DFT results

DFT-r2SCAN predicts that an O atom (bonded to 1 In, 1 Ga and 2 Zn; 2.80 Å from the defect) at an O vacancy (charge 0; the missing O was bonded to 1 In, 1 Ga and 2 Zn; nearest metals Zn at 1.7 Å, Ga at 1.8 Å, Zn at 2.3 Å, In at 2.4 Å and Zn at 2.9 Å) in amorphous phase of InGaZnO4 (3 K/ps quench) (remark: such values missed their lab check; a learned potential made the glass) has a nuclear quadrupole coupling constant C_Q of ¹⁷O of -1.68 MHz and an electric-field-gradient (EFG) asymmetry η of 0.86.